Formula  Space group  System  Functional  Total spin magnetic moment of the cell [Bohr magnetons]  Highest spin magnetic moment among all atomic sites [Bohr magnetons]
β-CdC2O4  -  phosphorus atom occupying a carbon lattice site, 1 in 8  r²SCAN  1  0.179
Ac2MnO2Se2  P-1, triclinic  neutral interstitial oxygen, 28-atom cell  r2SCAN+rVV10  0.000  4.148